Relaxed structures from a DFT study of an N vacancy near the interface of Si3N4 on Si(111)

They can include metastable forms and reference structures, such as a clean host or a free molecule. Learned potentials proposed many of the starting structures, and made any amorphous part.

A periodic cell (H25N82Si172, net moment 1 μB), relaxed in r2SCAN:
279
Lattice="11.5491 0 0 0 13.3358 0 -0.9832 0.6514 26.3475" pbc="T T T"
Si 1.62 3.389 0.497
Si 7.436 6.509 0.454
Si 11.15 6.688 0.464
Si 3.622 6.928 0.565
Si 11.229 0.31 0.73
Si 5.28 3.602 0.707
Si 1.79 10.187 0.655
Si 5.686 10.21 0.714
Si 3.497 0.187 0.764
Si 9.319 10.24 0.919
Si 9.35 3.387 0.996
Si 7.49 0.182 1.147
Si 1.648 5.691 1.176
Si 11.316 9.006 1.253
Si 7.474 8.855 1.382
Si 5.447 5.764 1.527
Si 3.684 9.101 1.456
Si 1.577 12.399 1.491
Si 5.465 12.406 1.548
Si 3.49 2.382 1.571
Si 7.263 2.477 1.601
Si 9.329 5.668 1.59
Si 11.328 2.411 1.717
Si 9.434 12.421 1.801
Si 1.663 5.694 3.66
Si 11.313 9.021 3.707
Si 7.438 8.98 3.784
Si 3.626 9.056 3.814
Si 3.548 2.389 3.913
Si 7.379 2.421 3.94
Si 5.505 5.749 3.888
Si 9.347 5.715 3.927
Si 1.622 12.399 3.863
Si 5.475 12.41 3.887
Si 11.297 2.383 4.024
Si 9.416 12.392 4.081
Si 1.675 7.911 4.524
Si 3.555 4.621 4.628
Si 11.31 4.631 4.649
Si 9.389 7.953 4.613
Si 7.41 11.245 4.592
Si 3.56 11.273 4.611
Si 1.66 1.258 4.747
Si 5.475 1.287 4.705
Si 9.321 1.307 4.749
Si 7.41 4.627 4.711
Si 5.512 7.956 4.675
Si 11.322 11.212 4.684
Si 1.661 7.916 6.914
Si 3.566 4.601 7.013
Si 11.277 4.609 7.015
Si 9.361 7.942 6.976
Si 5.492 7.953 7.028
Si -0.251 11.273 7.023
Si 3.571 11.275 6.954
Si 7.395 11.269 6.962
Si 1.66 1.272 7.092
Si 5.495 1.284 7.051
Si 9.321 1.284 7.097
Si 7.427 4.617 7.054
Si 1.668 10.145 7.718
Si 9.334 10.174 7.708
Si 5.509 3.509 7.847
Si -0.259 6.826 7.756
Si 3.562 6.814 7.778
Si 7.419 6.843 7.785
Si 5.477 10.183 7.794
Si -0.282 13.513 7.846
Si 3.591 13.469 7.799
Si 7.387 13.477 7.848
Si 1.633 3.511 7.851
Si 9.342 3.5 7.868
Si 1.661 10.182 10.043
Si 9.328 10.175 10.031
Si -0.269 6.812 10.106
Si 3.558 6.789 10.137
Si 7.392 6.829 10.131
Si 3.606 13.461 10.132
Si 1.615 3.516 10.229
Si 5.538 3.504 10.228
Si 9.324 3.481 10.248
Si 5.467 10.183 10.156
Si -0.281 13.55 10.219
Si 7.375 13.464 10.234
Si -0.279 9.07 10.713
Si 3.582 2.357 10.827
Si 3.526 9.021 10.828
Si 7.418 9.064 10.829
Si 9.323 5.739 10.895
Si 1.668 12.397 10.885
Si 9.347 12.36 10.882
Si 1.634 5.747 11.027
Si 5.485 5.738 11.025
Si 7.419 2.326 11.126
Si -0.305 2.44 11.131
Si 5.448 12.355 11.107
Si -0.316 9.062 13
Si 3.585 2.353 13.123
Si 3.436 9.038 13.141
Si 7.365 9.086 13.146
Si 9.259 5.786 13.228
Si 9.359 12.333 13.207
Si 1.647 12.457 13.225
Si 1.68 5.785 13.433
Si 5.493 5.753 13.427
Si 5.375 12.313 13.549
Si 7.442 2.256 13.58
Si -0.319 2.574 13.575
Si 9.315 8.043 13.885
Si -0.219 11.237 13.883
Si 5.401 8.092 13.975
Si 7.423 11.245 14.023
Si 1.657 1.379 14.053
Si 3.594 4.492 14.062
Si 7.434 4.593 14.125
Si 1.49 8.049 14.077
Si 3.364 11.114 14.167
Si 9.531 1.056 14.289
Si 5.31 1.211 14.32
Si -0.363 5.034 14.275
H 7.603 11.032 15.493
N 9.64 8.255 15.595
N 5.363 8.663 15.612
N 0.148 11.21 15.62
N 3.618 3.918 15.679
N 1.994 1.501 15.756
H 7.125 2.208 15.768
N 1.005 8.418 15.8
N 2.994 10.439 15.81
N 10.891 5.87 15.894
N 9.864 13.585 15.853
H 9.33 9.149 15.968
N 4.827 1.265 16.064
H 6.116 8.304 16.197
Si 3.398 2.288 16.307
Si -0.473 7.63 16.324
Si 1.323 10.093 16.32
H 1.571 0.84 16.413
H -0.338 3.196 16.625
Si 4.306 9.567 16.62
Si -0.567 12.393 16.65
N 7.233 2.287 16.778
Si 9.629 4.987 16.81
N 10.241 3.364 16.868
Si 8.793 13.356 17.195
Si 7.254 3.987 17.255
Si 4.154 4.445 17.254
N 7.072 13.03 17.259
Si 6.002 1.192 17.363
N 5.775 4.697 17.448
H 3.259 7.626 17.52
H 2.11 5.436 17.63
H 8.242 7.754 17.58
H 3.534 12.447 17.566
N 5.236 10.579 17.651
N 9.689 11.894 17.654
N 0.668 13.059 17.715
N 3.672 8.514 17.801
N 3.364 2.93 17.88
N 3.038 5.564 18.021
N 10.835 8.185 18.046
N 1.009 10.402 18.02
Si 6.631 11.511 18.016
H 0.312 0.546 18.198
Si 9.688 2.673 18.32
N 9.707 5.789 18.347
N 9.427 1.007 18.45
Si 9.33 7.406 18.491
N 7.863 10.355 18.524
N 3.237 12.169 18.497
N 8.211 3.551 18.699
Si 1.572 11.94 18.698
N 5.182 1.452 19.012
Si 0.104 9.344 19.04
Si 9.261 11.205 19.13
H 0.17 3.522 19.189
H 9.901 5.281 19.203
Si 4.473 11.163 19.157
Si 4.461 8.385 19.303
Si 3.811 2.574 19.448
N 6.152 8.109 19.371
H 7.369 1.066 19.545
N -0.552 2.863 19.458
N 5.906 12.072 19.461
Si 3.121 5.586 19.739
Si 7.358 9.258 19.683
H 1.684 1.717 19.894
Si 8.72 0.648 19.955
N 8.495 7.793 20.042
N 10.364 10.159 20.01
Si 7.812 4.154 20.209
N 3.741 7.132 20.162
Si 5.613 13.585 20.158
N 4.107 4.171 20.271
N 6.645 5.408 20.308
N 4.153 9.826 20.257
N 8.611 12.313 20.312
N 1.203 9.001 20.354
N 1.522 11.972 20.432
N 2.474 1.996 20.473
N 1.558 6.103 20.526
Si 6.848 7.014 20.481
Si 2.225 7.689 20.829
H 9.074 7.914 20.884
Si 10.407 3.132 21.031
N 9.314 4.501 20.952
N 9.197 1.794 21.173
Si 5.532 4.414 21.241
N 7.206 9.942 21.219
N 6.789 3.228 21.264
N 4.393 12.965 21.251
Si 1.379 10.496 21.368
N 6.602 0.637 21.564
Si 2.787 12.521 21.603
Si 7.753 11.551 21.717
N 0.374 3.91 21.796
Si 10.23 10.113 21.786
Si 0.695 5.574 21.9
Si 7.634 1.943 21.984
Si 3.787 9.659 22.029
Si 2.084 1.978 22.189
N 6.538 7.36 22.15
N 2.761 10.948 22.329
N 2.747 8.269 22.374
Si 9.453 5.042 22.533
N -0.814 6.209 22.52
N 0.167 10.448 22.517
Si 6.611 8.981 22.551
N 9.133 11.172 22.606
Si 5.504 13.138 22.565
N 2.438 13.69 22.745
N 9.626 8.702 22.757
N 5.2 4.997 22.877
N 6.544 11.894 23.015
H 2.635 5.501 23.103
N 5.089 9.556 23.071
N 0.609 1.918 23.186
N 3.341 2.706 23.239
N 8.074 5.514 23.318
N 1.712 5.896 23.283
N 9.974 3.614 23.407
Si 6.472 6.12 23.394
Si 0.125 3.527 23.498
Si 10.505 7.481 23.649
N 7.831 1.897 23.678
Si 1.996 7.557 23.773
Si 8.919 9.925 23.794
Si 3.306 1.082 24.012
Si 4.401 3.859 24.002
N 4.972 13.918 23.998
N 0.445 8.218 24.133
N 7.301 9.536 24.086
Si 5.956 10.66 24.078
Si 0.213 9.957 24.176
Si 6.366 1.529 24.56
Si 9.141 2.67 24.588
Si 0.598 1.7 24.893
N 5.618 2.993 24.866
N 10.191 10.177 24.904
Si 8.369 5.706 25.003
H 3.929 7.978 24.971
H 2.054 11.197 24.976
N 9.698 6.878 25.125
N 0.652 3.482 25.167
H 6.301 3.668 25.206
N 6.745 6.452 25.154
N 2.982 7.67 25.171
H 4.95 12.262 25.22
N 10.362 1.466 25.349
H 3.34 5.547 25.323
N 1.151 10.845 25.267
H 10.15 11.108 25.3
N 2.175 0.987 25.372
N 3.874 4.689 25.393
N 5.059 11.259 25.378
N 8.554 4.038 25.593
H 7.663 13.315 25.6
H 8.143 11.285 25.831
N 7.063 0.751 25.861

A periodic cell (H25N82Si172, charge +3), relaxed in r2SCAN:
279
Lattice="11.5491 0 0 0 13.3358 0 -0.9832 0.6514 26.3475" pbc="T T T"
Si 7.454 6.495 0.425
Si 1.607 3.358 0.496
Si 11.171 6.701 0.472
Si 3.656 6.986 0.582
Si 1.784 10.199 0.641
Si 3.473 0.173 0.7
Si 11.151 0.3 0.702
Si 5.293 3.651 0.656
Si 5.718 10.215 0.691
Si 9.392 3.369 0.896
Si 9.326 10.235 0.91
Si 7.47 0.199 1.106
Si 1.689 5.697 1.159
Si 11.336 9.014 1.265
Si 7.497 8.848 1.388
Si 3.532 2.382 1.512
Si 5.485 5.792 1.544
Si 3.708 9.149 1.486
Si 1.56 12.42 1.48
Si 5.461 12.417 1.522
Si 7.301 2.506 1.57
Si 9.364 5.652 1.564
Si 11.343 2.399 1.709
Si 9.401 12.42 1.789
Si 1.705 5.702 3.647
Si 11.351 9.025 3.714
Si 7.472 8.982 3.788
Si 3.658 9.069 3.838
Si 1.638 12.412 3.848
Si 3.59 2.396 3.864
Si 7.424 2.442 3.912
Si 9.379 5.71 3.905
Si 5.545 5.76 3.896
Si 5.494 12.417 3.862
Si 11.318 2.389 4.011
Si 9.429 12.405 4.069
Si 3.602 4.628 4.624
Si 11.356 4.644 4.646
Si 1.718 7.913 4.553
Si 9.434 7.952 4.614
Si 3.589 11.295 4.618
Si 7.438 11.255 4.595
Si 1.707 1.277 4.724
Si 5.526 1.303 4.684
Si 7.458 4.638 4.722
Si 5.56 7.966 4.704
Si 11.349 11.227 4.679
Si 9.355 1.321 4.756
Si 5.544 1.3 7.034
Si -0.228 4.618 7.015
Si 3.617 4.603 7.012
Si 1.716 7.906 6.953
Si 9.416 7.94 6.98
Si -0.211 11.287 7.015
Si 3.615 11.28 6.954
Si 7.436 11.283 6.965
Si 1.707 1.287 7.07
Si 9.364 1.302 7.103
Si 7.481 4.624 7.063
Si 5.56 7.948 7.06
Si 1.717 10.154 7.721
Si 9.387 10.184 7.707
Si -0.226 0.198 7.844
Si -0.21 6.826 7.804
Si 3.639 6.809 7.824
Si 7.504 6.84 7.836
Si 5.534 10.192 7.803
Si 3.648 13.483 7.784
Si 1.687 3.524 7.856
Si 5.57 3.521 7.862
Si 9.401 3.518 7.896
Si 7.44 13.498 7.861
Si 1.716 10.188 10.04
Si 9.39 10.187 10.026
Si 3.667 13.463 10.11
Si 1.669 3.533 10.234
Si 5.605 3.515 10.246
Si -0.214 6.803 10.166
Si 3.66 6.775 10.196
Si 7.514 6.814 10.196
Si 5.535 10.183 10.157
Si 7.431 13.489 10.247
Si -0.222 13.576 10.217
Si 9.382 3.494 10.28
Si -0.213 9.082 10.73
Si 3.642 2.36 10.811
Si 3.596 9.03 10.827
Si 7.502 9.07 10.844
Si 1.73 12.414 10.872
Si 9.414 12.38 10.879
Si 5.622 5.736 11.108
Si 9.428 5.71 11.077
Si 1.713 5.758 11.066
Si 5.517 12.362 11.095
Si 7.485 2.349 11.171
Si -0.239 2.466 11.164
Si -0.25 9.092 13.012
Si 3.635 2.355 13.099
Si 3.515 9.064 13.13
Si 7.464 9.089 13.153
Si 9.405 12.36 13.196
Si 1.699 12.484 13.203
Si 9.394 5.734 13.472
Si 1.756 5.815 13.467
Si 5.695 5.752 13.538
Si 5.441 12.312 13.516
Si 7.502 2.303 13.637
Si -0.271 2.614 13.62
Si 9.415 8.037 13.918
Si -0.171 11.287 13.89
Si 3.729 4.539 13.955
Si 5.492 8.126 13.975
Si 7.495 11.254 14.029
Si 1.693 1.403 14.051
Si 1.581 8.108 14.091
Si 3.423 11.159 14.138
Si 9.576 1.081 14.297
Si 5.368 1.204 14.291
Si 7.614 4.555 14.557
Si -0.174 5.065 14.567
H 7.676 11.071 15.499
N 3.773 3.912 15.572
N 9.766 8.194 15.607
N 5.459 8.812 15.56
N 0.176 11.31 15.622
N 1.971 1.575 15.779
H 7.113 2.1 15.822
N 1.099 8.543 15.786
N 3.033 10.545 15.779
N 9.882 13.672 15.88
N 4.819 1.22 16.022
H 6.259 8.574 16.143
H 9.306 8.943 16.111
Si 3.436 2.275 16.228
N -0.092 5.94 16.203
Si 1.364 10.199 16.305
H 1.576 0.888 16.439
Si -0.316 7.7 16.368
Si 4.331 9.635 16.559
Si -0.561 12.462 16.672
N 7.148 2.262 16.829
H 0.068 2.823 16.857
Si 4.542 4.251 17.032
Si 7.352 3.968 17.085
N 7.071 13.025 17.245
Si 8.789 13.438 17.205
N -0.552 3.467 17.343
Si 5.951 1.121 17.375
N 5.962 4.86 17.42
H 2.984 7.844 17.396
H 8.576 6.937 17.554
N 5.232 10.581 17.645
H 3.51 12.393 17.555
Si 0.079 5.069 17.728
N 3.663 8.539 17.668
N 9.69 11.985 17.681
N 0.683 13.12 17.73
N 3.549 3.054 17.783
H 2.199 4.244 17.886
N -0.673 8.19 18.033
N 0.998 10.435 18.004
Si 6.627 11.5 18
H 0.304 0.56 18.273
N 1.724 4.997 18.386
N 7.871 10.325 18.445
N 9.362 1.148 18.455
Si 9.892 2.789 18.479
N 8.402 3.828 18.517
N 3.225 12.152 18.499
Si 9.605 7.106 18.592
Si 1.556 11.954 18.704
N 10.57 5.75 18.906
N 5.048 1.387 18.955
Si 0.098 9.37 19.029
Si 9.241 11.2 19.104
Si 4.375 8.325 19.2
Si 4.456 11.134 19.169
N 6.093 8.078 19.301
Si 3.771 2.606 19.424
N 5.899 12.048 19.445
H 7.219 0.987 19.457
Si 7.346 9.202 19.578
H 10.31 5.17 19.701
H 0.255 3.188 19.836
Si 2.697 5.488 19.767
Si 8.57 0.624 19.891
N -0.626 2.697 19.917
N 3.47 7.056 19.85
N 8.499 7.696 19.947
H 2.012 1.199 20.031
N 10.338 10.153 19.977
Si 7.737 4.196 20.062
Si 5.449 13.529 20.124
N 3.954 4.226 20.192
N 6.553 5.418 20.197
N 4.103 9.759 20.208
N 8.548 12.292 20.277
N 2.446 2.046 20.389
Si 6.812 7 20.412
N 1.163 9.03 20.355
N 1.447 11.979 20.422
N 1.465 6.163 20.818
Si 2.17 7.711 20.831
H 9.015 7.88 20.822
N 6.645 3.218 21.023
N 9.172 4.426 20.982
Si 5.423 4.452 21.131
N 7.193 9.871 21.132
N 8.879 1.649 21.21
N 4.298 12.751 21.185
Si 9.998 2.896 21.316
Si 1.325 10.503 21.361
N 6.323 0.69 21.52
Si 2.681 12.523 21.605
Si 10.221 10.047 21.748
Si 7.735 11.472 21.663
Si 7.341 1.952 21.912
Si 3.761 9.686 21.979
N 0.914 3.839 22.111
N 6.503 7.322 22.09
Si 1.939 2.222 22.156
Si 0.925 5.506 22.239
N 2.799 8.268 22.331
N 2.694 10.942 22.333
Si 9.445 5.043 22.5
Si 6.569 8.948 22.481
N 0.121 10.457 22.51
Si 5.385 13.054 22.52
N 9.098 11.066 22.555
N 2.39 13.82 22.592
N -0.706 6.006 22.716
N 9.669 8.593 22.714
N 5.228 4.948 22.824
N 6.544 11.892 22.947
N 5.078 9.588 23.003
N 9.945 3.414 23.139
N 0.46 1.756 23.209
N 3.257 2.75 23.282
N 8.109 5.554 23.305
Si 6.473 6.087 23.349
Si 0.107 3.384 23.53
N 1.94 5.978 23.531
N 7.63 1.964 23.605
Si 10.582 7.431 23.674
Si 8.913 9.815 23.74
Si 2.12 7.651 23.812
Si 3.212 1.107 23.921
Si 4.328 3.91 23.975
N 7.283 9.476 24.019
Si 5.978 10.643 24.026
N 4.861 13.852 23.956
N 0.502 8.242 24.119
Si 0.187 9.962 24.162
H 1.88 5.396 24.361
Si 6.217 1.504 24.532
Si 9.034 2.585 24.485
Si 0.485 1.569 24.886
N 5.453 2.952 24.906
N 10.152 10.114 24.879
H 1.965 11.306 24.941
Si 8.39 5.733 24.986
N 6.749 6.433 25.131
N 9.715 6.903 25.148
H 3.946 8.373 25.074
N 0.541 3.403 25.194
H 6.166 3.601 25.239
N 3.072 7.877 25.224
H 4.89 12.208 25.15
N 2.103 0.919 25.322
N 10.222 1.399 25.311
H 3.7 5.816 25.27
N 1.104 10.878 25.258
H 10.068 11.054 25.252
N 3.909 4.829 25.369
N 5.104 11.228 25.354
N 8.633 4.025 25.486
H 7.579 13.304 25.535
N 7.012 0.762 25.808
H 8.141 11.264 25.821

A periodic cell (H25N82Si172, charge +3), relaxed in r2SCAN:
279
Lattice="11.5491 0 0 0 13.3358 0 -0.9832 0.6514 26.3475" pbc="T T T"
Si 1.621 3.392 0.476
Si 7.439 6.506 0.457
Si 11.149 6.679 0.465
Si 3.623 6.921 0.558
Si 1.806 10.174 0.642
Si 11.226 0.31 0.729
Si 5.274 3.602 0.707
Si 5.704 10.212 0.713
Si 3.493 0.188 0.772
Si 9.336 10.237 0.919
Si 9.344 3.381 1.014
Si 7.502 0.181 1.157
Si 1.664 5.689 1.186
Si 11.34 9 1.251
Si 7.5 8.86 1.4
Si 5.469 5.768 1.537
Si 3.718 9.102 1.456
Si 1.591 12.395 1.505
Si 3.499 2.388 1.584
Si 7.271 2.477 1.63
Si 9.348 5.67 1.612
Si 5.479 12.413 1.559
Si 11.354 2.418 1.722
Si 9.454 12.416 1.806
Si 1.695 5.69 3.662
Si 11.353 9.012 3.705
Si 7.475 8.986 3.793
Si 3.662 9.056 3.808
Si 3.576 2.389 3.92
Si 9.374 5.718 3.939
Si 5.534 5.752 3.89
Si 1.651 12.394 3.867
Si 5.504 12.414 3.894
Si 7.403 2.424 3.957
Si 11.324 2.383 4.024
Si 9.448 12.389 4.082
Si 1.729 7.908 4.535
Si 3.598 4.627 4.644
Si 9.436 7.96 4.628
Si 3.601 11.275 4.624
Si 7.451 11.254 4.616
Si 5.513 1.292 4.732
Si 7.447 4.633 4.726
Si 11.351 4.635 4.661
Si 5.558 7.964 4.681
Si 11.363 11.205 4.69
Si 1.699 1.258 4.755
Si 9.358 1.305 4.757
Si 1.739 7.908 6.922
Si -0.221 4.607 7.02
Si 3.625 4.599 7.026
Si 9.416 7.943 6.983
Si 5.552 7.958 7.025
Si -0.202 11.267 7.024
Si 3.623 11.273 6.961
Si 7.442 11.283 6.985
Si 1.708 1.269 7.093
Si 5.541 1.291 7.075
Si 9.367 1.279 7.098
Si 7.474 4.618 7.061
Si 1.731 10.14 7.724
Si 9.391 10.177 7.721
Si -0.182 6.834 7.75
Si 3.654 6.812 7.811
Si 7.479 6.847 7.794
Si 5.538 10.187 7.812
Si -0.225 13.51 7.847
Si 3.648 13.469 7.815
Si 1.696 3.512 7.856
Si 5.575 3.518 7.885
Si 9.397 3.495 7.865
Si 7.444 13.495 7.892
Si 1.732 10.173 10.042
Si 9.388 10.176 10.037
Si -0.167 6.819 10.087
Si 7.463 6.83 10.135
Si 3.672 13.454 10.142
Si 1.691 3.514 10.225
Si 9.382 3.468 10.233
Si 3.689 6.778 10.178
Si 5.535 10.184 10.169
Si -0.217 13.543 10.21
Si 5.62 3.51 10.271
Si 7.436 13.492 10.285
Si -0.205 9.076 10.718
Si 3.662 2.356 10.839
Si 9.425 5.74 10.819
Si 7.492 9.063 10.847
Si 3.606 9.02 10.851
Si 1.736 12.388 10.883
Si 9.416 12.364 10.89
Si 1.747 5.753 11.008
Si -0.234 2.438 11.106
Si 5.621 5.726 11.139
Si 5.52 12.354 11.129
Si 7.5 2.358 11.215
Si -0.225 9.077 13.001
Si 3.655 2.338 13.13
Si 9.46 5.791 13.117
Si 3.521 9.035 13.161
Si 7.45 9.065 13.16
Si 9.416 12.326 13.203
Si 1.714 12.439 13.214
Si 1.876 5.803 13.388
Si -0.252 2.547 13.524
Si 5.714 5.745 13.599
Si 5.449 12.288 13.56
Si 7.553 2.321 13.714
Si 9.427 8.023 13.85
Si -0.157 11.249 13.895
Si 1.709 1.353 14.022
Si 5.489 8.099 14.025
Si 7.506 11.226 14.041
Si 3.752 4.469 14.092
Si 1.577 8.054 14.088
Si -0.149 5.022 14.167
Si 3.422 11.113 14.192
Si 9.584 1.043 14.299
Si 5.348 1.183 14.344
Si 7.818 4.705 14.396
H 7.696 11.028 15.511
N 9.705 8.162 15.582
N 5.43 8.724 15.636
N 0.16 11.201 15.634
N 1.943 1.462 15.736
N 3.576 3.863 15.692
N -0.518 5.84 15.77
N 1.064 8.406 15.805
N 3.012 10.444 15.821
H 6.739 2.469 15.853
H 9.413 9.074 15.929
N 9.88 13.576 15.862
N 4.746 1.159 16.059
H 6.21 8.438 16.226
Si 3.344 2.221 16.309
H 10.776 3.082 16.294
Si 9.536 5.082 16.319
Si -0.387 7.571 16.309
Si 1.342 10.087 16.336
H 1.531 0.773 16.372
Si 4.317 9.568 16.637
N 9.933 3.445 16.725
Si -0.56 12.38 16.669
N 6.966 2.34 16.838
Si 8.783 13.332 17.186
Si 3.91 4.412 17.293
N 7.048 13.017 17.25
Si 5.888 1.079 17.378
H 3.189 7.643 17.507
H 8.16 8.233 17.49
N 5.513 4.777 17.619
H 3.498 12.385 17.565
Si 6.768 3.784 17.683
H 1.86 5.394 17.732
N 5.226 10.569 17.683
N 9.687 11.912 17.681
N 0.667 13.041 17.735
N 9.126 5.892 17.789
N 3.659 8.5 17.788
N 3.261 2.865 17.889
N 2.816 5.518 18.049
N 10.836 8.063 18.044
N 0.974 10.372 18.03
Si 6.61 11.509 18.041
H 0.343 0.558 18.186
Si 9.535 2.764 18.23
Si 9.168 7.516 18.25
N 9.318 1.09 18.389
N 3.214 12.137 18.509
H 9.419 5.322 18.576
N 7.847 10.392 18.55
Si 1.552 11.91 18.724
N 8.063 3.62 18.754
N 5.111 1.428 19.025
H 0.058 3.636 19.012
Si 0.072 9.29 19.044
Si 4.454 11.148 19.184
Si 9.251 11.219 19.156
N -0.686 3.02 19.312
Si 4.426 8.368 19.302
N 6.119 8.118 19.366
H 7.308 1.068 19.544
Si 3.722 2.543 19.47
N 5.878 12.082 19.474
Si 7.339 9.259 19.677
Si 3.031 5.569 19.759
Si 8.678 0.689 19.929
N 8.458 7.74 19.923
H 1.699 1.486 19.959
N 10.333 10.126 20.003
N 3.697 7.105 20.14
Si 5.574 13.582 20.189
N 4.019 4.145 20.287
Si 7.747 4.206 20.315
N 6.549 5.415 20.33
N 4.125 9.805 20.269
N 8.614 12.351 20.319
N 1.176 8.982 20.358
N 2.419 1.958 20.5
N 1.502 6.107 20.544
Si 6.812 7.018 20.469
N 1.508 11.957 20.455
H 9.129 7.804 20.693
Si 2.198 7.678 20.839
Si 10.367 3.215 20.925
N 9.265 4.576 20.951
N 9.159 1.868 21.117
N 7.217 9.938 21.217
N 6.728 3.249 21.315
Si 5.443 4.419 21.266
N 4.375 12.945 21.286
Si 1.361 10.473 21.376
N 6.574 0.657 21.574
Si 2.773 12.489 21.642
Si 7.758 11.555 21.723
N 0.293 3.913 21.757
Si 10.21 10.079 21.79
Si 0.644 5.571 21.907
Si 7.61 1.961 21.992
Si 3.775 9.634 22.045
N 6.539 7.361 22.146
Si 2.072 1.938 22.219
N 2.737 8.24 22.383
N 2.739 10.914 22.35
N 10.706 6.212 22.543
N 0.149 10.418 22.518
Si 9.427 5.049 22.558
Si 6.619 8.98 22.554
N 9.136 11.166 22.605
Si 5.5 13.136 22.587
N 9.606 8.693 22.777
N 2.423 13.66 22.786
N 5.144 5.017 22.896
N 6.549 11.896 23.018
H 2.6 5.474 23.091
N 5.091 9.553 23.071
N 0.596 1.92 23.187
N 3.333 2.687 23.247
N 8.035 5.5 23.335
N 1.678 5.865 23.287
N 9.944 3.638 23.442
Si 6.443 6.125 23.397
Si 0.087 3.521 23.475
N 7.824 1.896 23.682
Si 10.484 7.48 23.666
Si 1.973 7.529 23.777
Si 8.916 9.93 23.805
Si 3.306 1.07 24.035
Si 4.375 3.856 24.016
N 4.972 13.911 24.026
N 7.298 9.537 24.095
Si 5.956 10.657 24.078
N 0.431 8.204 24.153
Si 0.206 9.944 24.178
Si 6.36 1.538 24.572
Si 9.122 2.676 24.603
Si 0.592 1.713 24.897
N 5.606 3.002 24.875
N 10.19 10.184 24.917
Si 8.343 5.702 25.013
H 3.914 7.966 24.959
H 2.059 11.185 24.959
N 9.677 6.87 25.142
N 0.64 3.49 25.155
H 6.292 3.68 25.205
N 6.722 6.458 25.165
N 2.973 7.647 25.172
H 4.959 12.264 25.226
H 3.322 5.548 25.331
N 1.16 10.831 25.263
H 10.159 11.129 25.287
N 2.167 0.999 25.389
N 10.356 1.473 25.362
N 3.842 4.681 25.407
N 5.069 11.26 25.383
N 8.525 4.037 25.619
H 7.68 13.346 25.603
H 8.149 11.285 25.836
N 7.079 0.779 25.875
